Simulation summary

At the DFT (r2SCAN) level, the Ta-Pt-Pb compound TaPt6Pb (Amm2, no. 38) shows a ΔH_f of -0.4 eV/atom.
At the DFT (PBEsol) level, Ga5B2P4Sb3 (R3m, no. 160) shows a ΔH_f of -0.1 eV/atom.
At the hybrid DFT (HSE06) level, ordered Rb0.5K0.5Cu2Cl2I (Pm, no. 6) shows a smallest first-neighbour distance of copper of 2.374 Å and a longest Cu bond length in the first coordination shell of 2.758 Å.
According to DFT (PBEsol), Ca8Te3SeH8 (C2/m, no. 12) has a volume of 18 Å3/atom.
Experiment gives Kr (solid, Fm-3m) a band gap of 11.6 eV (single crystal). According to RS-DDH+SOC, Kr (Im-3m, no. 229) has a calculated E_g (direct) of 11.63 eV.
According to DFT (LDA), BaCr2O5 (Pmmn) (+4.5% uniaxial strain along [001], other dimensions held) has a largest local magnetic moment (spin contribution) of 1.731 Bohr magnetons.
At the rVV10 level, C18H4F4N4S4 (P-1) (at 4.5 GPa) (remark: doubtful: the cell isn't fully relaxed) shows a hole effective mass m_h* harmonically averaged over directions of 1.273 mₑ.
At the PET-MAD-S 1.6+D3(BJ) (machine-learned potential) level, ordered Cs1.5Rb0.5PdH2 (Amm2, no. 38) shows a volume of 25 Å3/atom.